Calculated properties

When the point defect Mo_i in rhombohedral LiNbO3 (R3c, #161) is calculated with hybrid DFT (HSE06) (remark: a lower state may be missing; an unsure finite-size correction; a charge may not be stable; the guest may have taken a host atom's site; this method missed its lab check on levels), the free-to-bound emission linewidth at 300 K (hole capture in charge state +5) is 0.80 eV.